{"compound": "RhCoLa", "space_group": "#74", "system": "keeping the LaIrRh lattice", "method": "HISS", "magnetization M [Bohr magnetons per atom]": 0.60}
{"compound": "SnPt5", "space_group": "#189", "method": "PET-OMat-S (machine-learned potential)", "lowest zone-center optical phonon frequency (negative if imaginary) [cm-1]": 29.78}
{"compound": "SnLiCsBr5Cl", "space_group": "#1", "method": "PBEsol", "computed band gap [eV]": 2.04}
{"compound": "GaZn2Ti3", "space_group": "#123", "method": "r2SCAN", "intrinsic resistivity at 300 K [μΩ cm]": 27.9}
{"compound": "AlInBAs3", "space_group": "#31", "method": "PET-OMAD-S (machine-learned potential)", "atomic volume [Å^3/atom]": 20.9}
{"compound": "CuNiCo", "space_group": "#156", "method": "MACE-MPA-0 (machine-learned potential)", "atomic volume [Å^3/atom]": 11.3}
{"compound": "Ru5TaSi4", "space_group": "#123", "method": "PBEsol", "remark": "without LO-TO splitting", "top zone-centre optical mode [cm-1]": 458}
{"compound": "TaZrMo4", "space_group": "F-43m", "method": "PBEsol", "bulk elastic modulus [GPa]": 227}
{"compound": "ZnGaInO4", "space_group": "#160", "system": "at 8 GPa", "method": "PBEsol", "atomic volume [Å^3/atom]": 11.2}
{"compound": "AlGeP", "space_group": "#156", "method": "LDA", "atomic volume [Å^3/atom]": 20.9}
{"compound": "PdRh", "space_group": "#141", "method": "PBEsol", "computed band gap [eV]": 0.00}
{"compound": "HgGa3Ni2Co2", "space_group": "#69", "method": "MACE-MPA-0 (machine-learned potential)", "E_form [eV atom⁻¹]": -0.09}
{"compound": "ordered In0.2Al0.8P", "space_group": "#44", "method": "PET-OMat-S (machine-learned potential)", "bulk elastic modulus [GPa]": 77}
{"compound": "ordered BaSe0.75Te0.25", "space_group": "#139", "system": "under uniaxial strain of +0.5% in the [110] direction", "method": "PBEsol", "computed Eg^dir [eV]": 1.686}
{"compound": "Na2Bi2O2SSe", "space_group": "P4mm", "system": "+0.75% uniaxial strain along [001]", "method": "DD-RSH-CAM", "computed band gap [eV]": 1.93}
{"compound": "double perovskite HoBa2SbO6", "system": "-1.5% equibiaxial strain in (001)", "method": "PBE0-1/3", "remark": "not the ground state", "computed band gap [eV]": 7.32}
{"compound": "TiHfSi2S8", "space_group": "#119", "method": "r2SCAN", "atomic volume [Å^3/atom]": 20.1}
{"compound": "Mo6Ta", "space_group": "#166", "method": "PET-OMat-S (machine-learned potential)", "shear modulus (VRH average) [GPa]": 104.2, "VRH Young's modulus [GPa]": 273.3, "stiffness matrix element C11 [GPa]": 374.4, "stiffness matrix element C12 [GPa]": 169.2, "stiffness matrix element C13 [GPa]": 183.0, "stiffness matrix element C33 [GPa]": 358.9}
{"compound": "VAl2AsO8", "space_group": "#216", "method": "r2SCAN", "me* [m_e]": 4.72}
{"compound": "Ga3RuLi2", "space_group": "#166", "method": "PBEsol", "atomic volume [Å^3/atom]": 15.9}
{"compound": "Al6NiCo3Ti2", "space_group": "#107", "method": "LDA", "remark": "doubtful: it includes the strain energy of another functional's geometry", "E_form [eV atom⁻¹]": -0.59}
{"compound": "VW2Si2Ge", "space_group": "#65", "method": "vdW-DF-cx", "mean density of states in a window of roughly ±0.2 eV centred on EF [states/eV per atom]": 0.670}
{"compound": "NbHfCSb", "space_group": "#186", "method": "PET-OMat-S (machine-learned potential)", "lowest zone-center optical phonon frequency (negative if imaginary) [cm-1]": 65.55}
{"compound": "ZrMn2O6", "space_group": "P-31m", "system": "at 10 GPa", "method": "HSE06", "remark": "not the ground state; without LO-TO splitting", "top zone-centre optical mode [cm-1]": 823}
{"compound": "Nb2W2Te5Se3", "space_group": "#6", "method": "rVV10", "average nearest-neighbor distance at the 6-coordinate Nb site [Å]": 2.737}
{"compound": "SnZnAgTi", "space_group": "#99", "method": "HSE06", "E_form [eV atom⁻¹]": -0.07}
{"compound": "HgBaRbAs", "space_group": "#216", "method": "PBEsol", "E_form [eV atom⁻¹]": -0.57}
{"compound": "LaBa3", "space_group": "#123", "method": "PET-MAD-S 1.6 (machine-learned potential)", "atomic volume [Å^3/atom]": 53.9}
{"compound": "Rb3P", "space_group": "#194", "method": "BLYP", "lowest zone-center optical phonon frequency (negative if imaginary) [cm-1]": 37.01}
{"compound": "VWSiGe", "space_group": "#25", "method": "LDA", "mean density of states in a window of roughly ±0.2 eV centred on EF [states/eV per atom]": 0.658}
{"compound": "Pb2AsI", "space_group": "R-3m", "method": "PET-OMAD-S (machine-learned potential)", "E_form [eV atom⁻¹]": -0.33}
{"compound": "TeSe2", "space_group": "Fdd2", "method": "PBEsol", "atomic volume [Å^3/atom]": 26.8}